First-principles data

| Formula | Symmetry | Case | Functional | Remark | Result |
|---|---|---|---|---|---|
| adsorbate-free rutile-type TiO$_2$(110) | - | etch step CF4(g) → CF3 (on 1 O and 1 Ti) + F (on 1 Ti) (CF4 breaking its C-F bond), 1.15 nm² supercell | rev-vdW-DF2//r2SCAN+rVV10 | not checked against measurements; sensitive to the slab's thickness | E$_a$ from the adsorbed state 2.25 eV; apparent activation barrier relative to the separated reactants 1.98 eV; E$_a$,rev 3.54 eV; E$_a$,overall (largest rise from any state to a later one) 2.25 eV |
| dissociation of adsorbed Ta(NH$_2$)F$_4$ to adsorbed TaF$_4$ and NH$_2$ on N-terminated ε-TaN(10$\bar{1}$1) | - | - | harmonic transition-state theory on rev-vdW-DF2 | this method missed its lab check on barriers; an earlier saddle may be higher | log10 of the rate constant of the forward reaction in s⁻¹ at 200 °C 7.9; log10 of the rate constant of the forward reaction in s⁻¹ at 300 °C 8.9; log10 of the rate constant of the forward reaction in s⁻¹ at 400 °C 9.6; log10 of the reverse rate constant in s⁻¹ at 300 °C, per site at unit coverages 2.6 |
| amorphous HfO2 between Ti3AlC(001) electrodes | - | C atom (bonded to 5 Ti at 2.06 to 2.10 Å and 1 Al at 2.07 Å; bonded to the added Al; 1.9 Å into the electrode from the electrode's outer plane) at Al on Ti's site (in the electrode's outer plane) in a stack | r2SCAN ΔSCF | atoms' shifts narrowly missed their lab check; one small model of the interface; the stack's own moments are left out | Fermi-level-referenced C 1s binding energy (calibrated with one measured line) 282.16 eV; C 1s BE shift vs. the mean BE inside the defect-free electrode 0.07 eV |
| gas-phase reaction Ti(NMe2) → Ti + NMe2 | - | - | CCSD(T)//PBE0-D3(BJ) | not checked against measurements; a ground state's spin is unsure; the program warned about an electronic state | ΔH$_{diss}$(298 K) of the bond 269.8 kJ/mol |
| H-transfer step from adsorbed CCHCHC(O)CHC to the Mo(110) surface, CCHCHC(O)CHC* → CCHC(O)CHCC* + H* | - | - | rev-vdW-DF2 | this method missed its lab check | E$_{TS}$ − E$_{IS}$, with the adsorbed reactant as initial state 0.86 eV |
| Cl_i in a-In-Ga-O (In:Ga = 2:1) | - | charge -1, as a chloride ion, with Cl bonded to In at 2.44 Å, In at 2.74 Å | r2SCAN meta-GGA | a learned potential made the glass | highest harmonic vibrational frequency of the defect atoms (host fixed) 279 cm^-1; Bader charge of that Cl -0.66 e |
| amorphous SiO2 with 4.1 OH per nm² | - | reaction O-[C3H9Si]* + Mo(NtBu)2(NMe2)2 → O-Mo(NtBu)2(NMe2)* + [C3H9Si]NMe2 (Mo(NtBu)2(NMe2)2 = bis(tert-butylimido)bis(dimethylamido)molybdenum) at a full inhibitor layer of (dimethylamino)trimethylsilane (bound by SiMe3(NMe2) + H* → SiC3H9* + C2H7N; 2.8 per nm²), 1.45 nm² cell, gas at 10 Pa | transition-state theory on r2SCAN+rVV10 | not checked against measurements; from a constrained structure, not a true saddle; one patch of a glass that a learned potential made; the slab has a lower form; with estimated vibrations | lg(r$_{net}$ / s⁻¹) per site, competing pathways excluded, T = 150 °C -30.5; lg(r$_{net}$ / s⁻¹) per site, competing pathways excluded, T = 250 °C -26.2; lg(r$_{net}$ / s⁻¹) per site, competing pathways excluded, T = 350 °C -23.3 |
| ZrO⁺ + OH⁻ channel in the electron-impact ion-pair dissociation of gas-phase ZrO(OH) | - | - | PBE0-D3(BJ)//ωB97X-D3(BJ) | not checked against measurements | thermochemical threshold at 0 K 10.25 eV |
| cyclo[C(C)CHCHCHCH]* → cyclo[C(C)CCHCHCH]* + H* on Ir(111) | - | - | optB88-vdW//rev-vdW-DF2 | not checked against measurements | energy of reaction with all species adsorbed separately 0.28 eV |
| In$_2$O$_3$ (amorphous) | - | In atom (neighbours O at 2.04, 2.14, 2.18, 2.19 and 2.20 Å; nearest metal In at 3.23 Å; 2.89 Å from the defect) at interstitial H (charge +1; as a hydroxyl; nearest metals In at 2.5 Å, In at 2.5 Å, In at 2.7 Å, In at 2.8 Å and In at 2.9 Å) | HSE06 ΔSCF on r2SCAN geometries | not checked against measurements; a learned potential made the glass; without the cell's charged background, about 0.2 eV higher per unit of positive charge | E$_B$(In 3d) − ⟨E$_B$(In 3d, defect-free film)⟩ 0.59 eV |
| gaseous SiMeEt⁺ | - | doublet, cation of: ethyl(methyl)silicon | ωB97X-D3(BJ) | - | vibrational zero-point energy 2.751 eV |
| a-In-Zn-O (cation ratio In:Zn = 1:1) | - | O atom (bonded to 2 In and 1 Zn; to 2 In and 2 Zn without the defect; 3.86 Å from the defect) at interstitial H (charge -1; as a hydroxyl; nearest metals Zn at 2.5 Å, Zn at 2.6 Å, Zn at 2.7 Å, In at 2.8 Å and Zn at 3.0 Å) | HSE06 on r2SCAN geometries | such values missed their lab check; a learned potential made the glass; it may ionize in a larger cell; metals trap two of the electrons, and in HSE06 such forms are almost never as stable as charge +1; includes a lasting rearrangement of the glass | ¹⁷O QCC (C_Q) 4.11 MHz |
| LaRh3Si2 | P6/mmm | - | r2SCAN with spin–orbit coupling | not checked against measurements; the lattice has imaginary phonons at 295 K in one or more functionals | total Fermi surface area, summed over both spins 17.2 Å⁻²; average Fermi velocity 8.21 ×10⁵ m/s; Fermi-level DOS per atom 0.232 states/(eV atom) |
| additional indium atom in the amorphous Si$_3$N$_4$ matrix | - | q = +1 e, averaged over the simulation cells | r2SCAN meta-GGA | a learned potential made the glass; charge or spin leaves the guest in some cells | Bader charge on the indium (In) atom at the migration transition state 1.36 e; net spin moment at the transition state of migration 0 Bohr magnetons; d$_{min}$(In–X), X = any atom, migration saddle point 2.04 Å; E$_{strain}$ of the glass (transition state of migration) 7.39 eV |
| gaseous GeMe3(tBu) | - | name: (tert-butyl)trimethylgermane | ωB97X-D3(BJ) | - | center-to-ligand d$_{min}$(Ge–C) 1.956 Å; longest centre–ligand distance r$_{max}$(Ge–C) 1.976 Å; smallest carbon–germanium–carbon angle 109 deg; largest ∠C–Ge–C 110 deg |
| α-gallium mononitride | - | K-for-Ga substitution (K$_\text{Ga}$) | r2SCAN with HSE06 band edges + a polaron self-interaction correction | the host's gap may be too narrow | ε(-/2-) − E$_v$ 1.78 eV; E$_c$ − ε(-/2-) 1.43 eV |
| Mg/Si co-substituted wurtzite AlN with cation-site fractions of 16.7% Mg and 16.7% Si | - | (0001)-oriented film at +2% biaxial strain, single Al$_{32}$Mg$_8$Si$_8$N$_{48}$ special quasirandom structure | r2SCAN+rVV10 | - | effective coordination number of aluminum 3.9; mean bond distance of Al to its bonded neighbours 1.901 Å; effective coordination number of magnesium 3.9; mean bond distance of Mg to its bonded neighbours 2.054 Å; effective coordination number of silicon 3.9; mean bond distance of Si to its bonded neighbours 1.781 Å |
| CoSi$_2$ (cobalt disilicide) | Fm$\bar{3}$m | C randomly substituted for Si, Si-site fraction 18%, overall site fraction 12.1/100 | DFT (PBEsol) | the lattice partly rebuilt itself on relaxing; not fully relaxed | d$_{min}$(C–C) 2.34 Å; shortest C–Co distance 1.83 Å; shortest C–Si distance 1.86 Å; d$_{min}$(Co–Co) 2.38 Å; shortest Co–Si distance 2.14 Å; d$_{min}$(Si–Si) 2.33 Å |
| amorphous InGaZnO$_4$ with a low mass density of 5.53 g cm⁻³ | - | O atom (neighbours Ga at 1.82 Å (which has 4 O), Zn at 1.94 Å (4 O), In at 2.13 Å (4 O); 2.93 Å from the defect) at an O vacancy holding one H (charge -1; as H on metal; the missing O was bonded to 1 In and 2 Ga; nearest metals Ga at 1.6 Å, In at 2.1 Å, Ga at 2.5 Å, Zn at 3.4 Å and In at 3.5 Å) | LAK ΔSCF on r2SCAN geometries | not checked against measurements; a learned potential made the glass; metals trap two of the electrons, and in HSE06 such forms are almost never as stable as charge +1; includes a lasting rearrangement of the glass; without the cell's charged background, about 0.2 eV higher per unit of positive charge | E$_B$(O 1s) − ⟨E$_B$(O 1s, defect-free film)⟩ 0.07 eV |
| amorphous Al$_2$O$_3$ surface with an OH density of 7.2 nm⁻² | - | reaction O-H* + SiMe3(OMe) → O-SiMe3* + MeOH (SiMe3(OMe) = methoxytrimethylsilane), surface cell area 1.11 nm², p = 10 Pa | transition-state theory on rev-vdW-DF2//r2SCAN+rVV10 | this method missed its lab check on sticking probabilities; crowded by its periodic images; one patch of a glass that a learned potential made; the slab has a lower form | lg(r$_{net}$ / s⁻¹) per site, competing pathways excluded, T = 150 °C -7.0; lg(r$_{net}$ / s⁻¹) per site, competing pathways excluded, T = 250 °C -6.1; lg(r$_{net}$ / s⁻¹) per site, competing pathways excluded, T = 350 °C -5.4; lg(r$_{net}$ / s⁻¹) per site, competing pathways excluded, T = 450 °C -4.9 |
| LaGaBi$_2$ | P6/mmm | structure optimized with r2SCAN | DFT (PBEsol) | without dispersion, so weakly bound layers or chains may lie too far apart | ρλ along the a axis at constant λ 47.8 ×10⁻¹⁶ Ω m²; ρλ along the c axis at constant λ 19.4 ×10⁻¹⁶ Ω m²; ρ×λ figure of merit (constant mean free path, from the isotropic average of the conductivity tensor) 32.1 ×10⁻¹⁶ Ω m² |
| amorphous HfO2 with 6.7 OH per nm² | - | reaction O-H* + HfCl4 → O-HfCl3* + HCl at a full inhibitor layer of HCOOH (bound by HCOOH + OH* → CHO2* + H2O; 6.7 per nm²), less one molecule per cell,, 1.19 nm² cell | ωB97M-V//r2SCAN+rVV10 | not checked against measurements; one patch of a glass that a learned potential made; other bonds change too | reaction energy to the fully separated products, referenced to the separated reactants -0.25 eV |
| freestanding (001)-oriented Hf$_{0.5}$Zr$_{0.5}$O$_2$ thin film 12 cation layers thick, cut from the ferroelectric orthorhombic Pca2_1 phase | - | polar c axis, alternating Hf/Zr planes, (1×2) surface cell, 1 O²⁻ added to the positive face and as many removed from the negative face per 53 Å² | r2SCAN+rVV10 | not checked against measurements; the k-mesh can miss a band edge | ionization energy (IE) of the surface toward which the polarization points 7.44 eV; ionisation potential at the negatively polarised face 7.62 eV; electron affinity (positive polarization face) 3.58 eV; electron affinity (EA) on the face with negative polarisation charge 3.76 eV; calculated band gap E$_g$ (counting any surface states) 3.86 eV |
| Ni_ad on Ni/Si-terminated NiSi(010) (MnP type) | - | bulk-truncated surface | RPBE + transition-state theory with r2SCAN vibrations | the same calculation in r2SCAN missed its lab check on pure metals' adatoms; its lowest form is Si vacancy plus Si on Ni's site plus 2 × Ni adatom; this ideal face wouldn't be stable in equilibrium | log10[D$_d$ (cm²/s)] along [100] at T = 300 °C -9.4 |